{"formula": "otherwise H-covered Si(110)", "case": "band of the Si-Cl stretch of Cl bonded to Si (mixed with the motion of the slab's own bonds; one mode per cell) at the reacting site before the step Cl* + H* → HCl(g) (at two bonded surface atoms (Si-Cl and Ge-H)), 1.3 nm² cell", "xc": "r²SCAN+rVV10", "bond length averaged over the stretching bonds [Å]": 2.087, "Cartesian spring constant between the bonded atoms along the internuclear axis [eV/Å²]": 12.8}
{"formula": "hydroxylated α-cristobalite SiO₂(101) (single silanols, 4.9 OH/nm²)", "case": "band of the O-H stretch of weakly hydrogen-bonded OH bonded to Si (2 modes per cell) at the reacting site before the step O-H* + SiMe3Cl → O-SiMe2Cl* + CH4, cell area 1.6 nm²", "xc": "PBEsol", "bond length averaged over the stretching bonds [Å]": 0.985}
{"formula": "β-Si₃N₄(0001) with NH₂ and NH coverages of 6.0 and 6.0 nm⁻²", "case": "band of the symmetric N-H stretch of hydrogen-bonded NH2 bonded to Si (the higher in wavenumber of 2 such; 2 modes per cell) at the reacting site after the step N-MoF5* + NH3 → N-MoF4(NH2)* + HF (earlier: MoF6 binds at N-H and loses F as HF; one surface proton had also moved), cell area 1.5 nm²", "xc": "r²SCAN+rVV10", "remark": "the product may have lower forms", "bond length averaged over the stretching bonds [Å]": 1.011, "Cartesian spring constant between the bonded atoms along the internuclear axis [eV/Å²]": 42.0, "H-bond length d(H···F) [Å]": 2.14}